{"compound": "F on N's site with added H near the interface of Al2O3 on GaN(0001)", "system": "0.4 Å deep in GaN, interface 1, Ga-face (0001) GaN/Al2O3", "method": "HSE06", "remark": "one site in one model; not checked against measurements", "E_B for H relative to H_i 5.1 Å into GaN (E_F at GaN VBM, E_B > 0 bound) [eV]": 0.50, "E_b (positive = bound) vs. H_i at 5.1 Å depth in GaN, E_F = (E_V + E_C)/2 of GaN [eV]": 0.50}
{"compound": "Ni(CO)4/CO-covered δ-Ni2Si(100) (b < a < c, Ni-terminated, 3.8 CO/nm²)", "system": "surface cell area 1.05 nm²", "method": "rev-vdW-DF2", "remark": "this method missed its lab check on clean surfaces; the layer rearranges into a higher form than its reference, and a lower one may exist; it may split as it lands", "adsorbate binding energy (negative = attractive) [eV]": -1.69}
{"compound": "Cu", "space_group": "Fm-3m, cubic", "system": "randomly distributed substitutional Zr on Cu sites, defect-to-lattice-site ratio 12.0:100", "method": "PBEsol", "theoretical density [g/cc]": 8.77, "(V − V_perfect)/V_perfect at equal number of lattice sites (uncertainty ≥ 0.5 pp) [%]": 12.4}
{"compound": "α-quartz SiO2(0001) with 9.7 nm⁻² of geminal silanols and 4.2 nm⁻² of added HCl", "system": "recoil ejection of HCl from the surface, 0 K, 1.44 nm² cell, kick of HCl as one unit along the outward surface normal, not covalently bound, H 0.93 Å beneath the topmost atom", "method": "r²SCAN molecular dynamics", "remark": "not checked against measurements; may be off, as the trajectory didn't conserve energy well; the threshold for a recoil of one of its atoms alone could be quite different", "threshold recoil energy [eV]": 0.363, "threshold recoil energy normalized to the frozen-atom removal energy": 1.09}
{"compound": "NO adsorbed at the a-HfO2 surface with an F density of 6.7 per nm²", "system": "0.84 intact molecules per nm²", "method": "ωB97M-V//r²SCAN+rVV10", "remark": "not checked against measurements; one small patch, and a learned potential made the glass; the surface is metastable, as it has a lower form", "electronic adsorption energy ΔE_ads, exothermic negative [eV]": -0.48}
{"compound": "bare zinc-blende ZnS(110)", "system": "etch step CHF3(g) → CHF2 (on 1 S) + F (on 1 Zn) (CHF3 breaking its C-F bond), 1.22 nm² cell", "method": "r²SCAN+rVV10", "q_Bader(Zn, reacting atom) at the TS [e]": 1.08, "q_Bader(S, reacting atom) at the TS [e]": -0.91, "q_Bader(C, reacting atom) at the TS [e]": 1.61, "q_Bader(F, reacting atom) at the TS [e]": -0.71}
{"compound": "HfO4Zr", "space_group": "Pc, monoclinic", "system": "nearest-neighbor W(Hf)–O(i) pair, polar orthorhombic phase, Hf and Zr in alternate (001) planes, charge -1, spin 1/2, about C1 symmetry, nucleus: W with 7 O at 1.85 to 2.24 Å, part of the defect and with the most spin", "method": "PBEsol on HSE06 geometries", "net spin within the atom's Voronoi cell [electrons]": 0.691}
{"compound": "amorphous In-Zn-O with In:Zn = 1:5", "system": "O atom (bonded to 4 Zn; 3.94 Å from the defect) at an O vacancy holding two H (charge 0; as two H on metals; the missing O was bonded to 2 In and 2 Zn; nearest metals Zn at 1.9 Å, In at 2.2 Å, In at 2.5 Å, Zn at 2.7 Å and Zn at 3.6 Å)", "method": "r2SCAN", "remark": "not checked against measurements; a learned potential made the glass; with the core hole its sign may differ", "O 1s BE shift (initial state only) vs. mean O BE of the defect-free film [eV]": -0.08, "change in the atom's initial-state O 1s binding energy on introducing the defect [eV]": 0.28}
{"compound": "hydroxylated (-111) surface of monoclinic ZrO2 with 4.5 bridging OH groups per nm²", "system": "Hf atom (bonded to 4 O, and to 2 O of the surface) of intact adsorbed Hf(OMe)4, areal coverage of 0.75 per square nanometer", "method": "r²SCAN+rVV10", "remark": "a bond of the surface opens", "shortest Hf-O bond distance [Å]": 1.94, "longest Hf-O bond distance [Å]": 2.14, "d_min(Hf_ads–O_surf) [Å]": 2.13, "maximum Hf–O bond distance to the substrate [Å]": 2.20, "vertical offset Δz from the highest non-H atom of the pre-adsorption surface [Å]": 1.1}
{"compound": "amorphous InGaZnO4 with a low mass density of 5.53 g cm⁻³", "system": "O atom (neighbours In at 2.10 Å (which has 5 O), In at 2.17 Å (5 O), In at 2.26 Å (6 O), In at 2.35 Å (6 O); 2.31 Å from the defect) at an O vacancy (charge +2; the missing O was bonded to 2 In and 2 Ga; nearest metals In at 2.3 Å, Ga at 2.5 Å, In at 2.6 Å, Ga at 3.0 Å and Ga at 3.3 Å), broadening = 1 eV, energy calibrated to expt. ZnO peak", "method": "LAK with a full core hole on r²SCAN geometries", "remark": "not checked against measurements; a learned potential made the glass", "O K-edge absorption intensity at the top of peak 1 of 2 (as a cross section) [Mb]": 1.09, "maximum cross-section σ_max of O K-edge absorption peak 2 of 2 [Mb]": 0.66}
{"compound": "AuAl2", "space_group": "Fm-3m", "system": "free-standing 0.85 nm thick (110) film, 4 atomic layers", "method": "r2SCAN", "remark": "this method missed its lab check on elements' work functions", "Φ [eV]": 4.63}
{"compound": "amorphous In-Ga-O with In:Ga = 2:1", "system": "O atom (bonded to 3 In; to 4 In without the defect; 3.63 Å from the defect) at an O vacancy (charge +2; the missing O was bonded to 2 In and 2 Ga; nearest metals Ga at 2.3 Å, Ga at 2.3 Å, In at 2.4 Å, In at 2.4 Å and In at 3.6 Å)", "method": "LAK on r²SCAN geometries", "remark": "such values missed their lab check; a learned potential made the glass", "¹⁷O quadrupolar coupling constant C_Q [MHz]": 3.67}
{"compound": "short-circuited VN(111)/HfO2(001)/VN(111) capacitor with a polar Pca2_1 film and V-terminated electrodes", "system": "NaCl-type VN strained onto a film of 8 cation planes, sharp-interface monodomain model, polarization relative to the cubic CaF₂-type structure", "method": "RPBE on r²SCAN+rVV10 geometries", "remark": "not checked against measurements", "out-of-plane electric field in the film (negative when opposite to the polarization) [MV/cm]": 2.8}
{"compound": "Al2O3", "space_group": "R-3c, rhombohedral", "system": "(10-14)-oriented surface, corundum-type structure, 17.8 Å slab, relaxed in the 1×1 cell, a cut that shares one atomic plane's atoms between the two sides, with O outermost on both sides, for the O atom 0.77 Å below the outermost atom", "method": "r2SCAN", "atomic displacement along the outward surface normal from the bulk-truncated position [Å]": 0.01, "lateral atomic relaxation from the bulk-truncated position [Å]": 0.11, "q_Bader [e]": -1.65, "shortest oxygen-aluminum distance [Å]": 1.752}
{"compound": "gaseous Ti(NEt2)", "system": "name: (diethylamido)titanium", "method": "binary-encounter-Bethe (BEB) theory on G0W0 levels//ωB97X-D3(BJ)", "remark": "not checked against measurements; a ground state's spin is unsure", "σ_ion (total, electron impact, 50 eV) [Å²]": 19.8, "σ_ion (total, electron impact, 70 eV) [Å²]": 20.4, "σ_ion (total, electron impact, 100 eV) [Å²]": 19.6, "σ_ion (total, electron impact, 200 eV) [Å²]": 15.4, "σ_ion (total, electron impact, 500 eV) [Å²]": 9.00, "σ_ion (total, electron impact, 1000 eV) [Å²]": 5.45}
{"compound": "bare hexagonal La2O3(0001)", "system": "surface O atom (bonded to 4 La; 0.8 Å below the adsorbate-free surface's top heavy atom) beside reacted HCOOH (split into CHO2 (on La) and H (on O)), coverage 0.83 per nm²", "method": "PBEsol ΔSCF on r²SCAN+rVV10 geometries", "remark": "its lab check passed, but had no case like this; other products may be lower; a little less sure, as it converged slowly", "O 1s core-level binding energy (CLBE, from the surface's pre-adsorption vacuum level, aligned to one measured peak) [eV]": 533.32}
{"compound": "first transition state in the aqueous cleavage of the Si-Ge bond of SiH2-Ge on an edge of a ten-atom cage cut from silicon and capped with H, as on a (100) face, with Si elsewhere (a cluster model of SiGe) by water", "system": "3 further explicit waters, in pure water, direct path with no adduct; at this point: Si-O forms, Si-Ge breaks and 2 H transfers", "method": "B3LYP-D4/C-PCM", "length of the Si–Ge bond to the leaving group [Å]": 2.998, "magnitude of the imaginary frequency ν‡ [cm-1]": 540, "silicon–oxygen separation along the forming bond [Å]": 1.750, "attack angle relative to the bond to the leaving group [deg]": 171}
{"compound": "bixbyite In2O3", "space_group": "Ia-3", "system": "Ni on In's site, S6-symmetric In site, charge -1, 2 unpaired electrons, no free-carrier scattering, 1e20 defects/cm³", "method": "PBEsol (partly with r²SCAN force constants) + T-matrix and Boltzmann transport", "remark": "the same calculation in r2SCAN missed its lab check on dopants that give free carriers; leaves out scattering by the defect's spin or reorientation", "κ_L (300 K, defect mass perturbation only) [W/m·K]": 12.5}
{"compound": "bilayer of boron phosphide on MoSSe (Se-Mo-S from the bottom) in AbA Ab stacking", "system": "stacking listed bottom to top, anions in uppercase, layers strained to a common in-plane lattice constant", "method": "rev-vdW-DF2", "remark": "not checked against measurements; sensitive to the choice of valence shells", "relative energy with respect to AbA Bc stacking [meV per unit cell]": 43.99, "vertical separation between the closest atomic planes of neighboring layers [Å]": 3.566}
{"compound": "AlN with dual cation substitution by Mg (16.7%) and Ge (16.7%) in the layered-hexagonal (h-BN-type) phase, layers held planar", "system": "zero pressure, one Al32Mg8Ge8N48 SQS", "method": "r²SCAN+rVV10", "remark": "not checked against measurements", "a-axis length [Å]": 3.330, "lattice parameter c [Å]": 4.223}
{"compound": "transition state for the gas-phase protolysis reaction Ga(C2H5)2F + HF → Ga(C2H5)F2 + C2H6", "system": "singlet-state reaction", "method": "ωB97X-D3(BJ)", "magnitude of ν_imag [cm-1]": 1001, "Hirshfeld charge of the first reactant fragment [e]": 0.09}
{"compound": "zinc-blende ZnSe", "space_group": "F-43m", "system": "H on Se's site, charge +1, H relaxed off the site", "method": "r²SCAN + T-matrix", "remark": "not checked against measurements; the defect's scattering is probably a little low; a charged defect's resonance can depend on the cell's size", "lowest-lying phonon scattering resonance frequency, phase-shift derived, sharp or broad [THz]": 2.3}
{"compound": "the reactant complex of the gas-phase protolysis Ru(CH3O)F4 + CH3OH → Ru(CH3O)2F3 + HF", "system": "quartet", "method": "ωB97X-D3(BJ)", "entropy change from the isolated reactants at 298 K and 1 bar [J/(mol K)]": -166.9, "Hirshfeld charge of the first reactant fragment [e]": -0.24, "net spin population (α − β) on the first reactant moiety": 2.99}
{"compound": "gaseous C6H14S2Te (SMILES CC(C)S[Te]SC(C)C)", "system": "from the crystal with space group P-1, 2 formula units per primitive cell", "method": "rev-vdW-DF2", "dipole moment [D]": 0.40, "lowest harmonic frequency ω_min [cm-1]": 34, "mean distance between bonded tellurium and sulfur atoms [Å]": 2.401}